Simulation summary

| Compound | Space group | System | Functional | Remark | Lowest H ion impact energy that can deliver the threshold recoil for any residual damage [eV] | Lowest He ion impact energy that can deliver the threshold recoil for any residual damage [eV] | Lowest B ion impact energy that can deliver the threshold recoil for any residual damage [eV] | Lowest F ion impact energy that can deliver the threshold recoil for any residual damage [eV] | Lowest Ar ion impact energy that can deliver the threshold recoil for any residual damage [eV] | Lowest As ion impact energy that can deliver the threshold recoil for any residual damage [eV] |
|---|---|---|---|---|---|---|---|---|---|---|
| hexagonal GaN | P6₃mc, No. 186 | recoiling N atom, wurtzite, PKA bonded to 4 Ga, 192-atom supercell at 0 K, recoil direction [0.45 -1 0.55 0.56], 32° from the direction to a bonded neighbor, impact parameter 1.0 Å with the Ga atom 1.6 Å ahead | r2SCAN molecular dynamics | not checked against measurements; from the kinematics of one head-on collision with a free atom | 59.9 | 21.7 | 15.3 | 15.4 | 19.5 | 28.3 |
| cubic GaP | F4̄3m, No. 216 | recoiling P atom, PKA coordinated by 4 Ga, 144-atom supercell, 0 K, recoil direction [0.32 -0.48 1], 26° from the direction to a bonded neighbor, impact parameter 1.0 Å with the Ga atom 2.1 Å ahead | r2SCAN molecular dynamics | not checked against measurements; may be off, as a trajectory didn't conserve energy well; from the kinematics of one head-on collision with a free atom | 306 | 92.3 | 48.8 | 39.7 | 38.0 | 45.2 |